[HISS] N4 Ta1 Ti4 (I4/m), (100) face, thickness t = 13.3 Å (remark: doubtful: it includes the strain energy of another functional's geometry): surface energy γ = 2.50 J/m^2